Calculated properties

According to r²SCAN, an O atom (bonded to 2 In and 1 Zn at 1.98 to 2.12 Å) in a-InGaZnO4 (low density, 4.75 g/cc) (defect-free, quenched sample 3) (remark: such values missed their lab check; a learned potential made the glass) has a ¹⁷O C_Q of -3.10 MHz and a quadrupole asymmetry parameter η of 0.87.
According to r²SCAN, an O atom (bonded to 3 In and 1 Zn; 3.89 Å from the defect) at interstitial H (charge +1; as a hydroxyl; nearest metals Zn at 2.3 Å, Zn at 2.4 Å, In at 2.6 Å, In at 2.6 Å and In at 2.8 Å) in amorphous InGaZnO_x (In/Ga/Zn molar ratio 3/1/2) (remark: such values missed their lab check; a learned potential made the glass) has a ¹⁷O C_Q of -2.04 MHz and a quadrupole asymmetry parameter η of 0.21.
According to LAK on r²SCAN geometries, an O atom (bonded to 1 In and 2 Ga at 1.85 to 2.08 Å) in a-In-Ga-O (cation ratio In:Ga = 1:2) (defect-free, quenched sample 2) (remark: such values missed their lab check; a learned potential made the glass) has a ¹⁷O C_Q of 4.89 MHz.
According to LAK on r²SCAN geometries, an O atom (bonded to 2 In and 1 Ga; 3.29 Å from the defect) at interstitial H (charge -1; as a hydroxyl; nearest metals Zn at 2.4 Å, Zn at 2.4 Å, Ga at 2.5 Å, Zn at 2.6 Å and Ga at 2.8 Å) in amorphous InGaZnO_x (In/Ga/Zn molar ratio 4/2/3) (remark: such values missed their lab check; a learned potential made the glass; it may ionize in a larger cell; metals trap two of the electrons, and in HSE06 such forms are almost never as stable as charge +1) has a ¹⁷O C_Q of 3.73 MHz.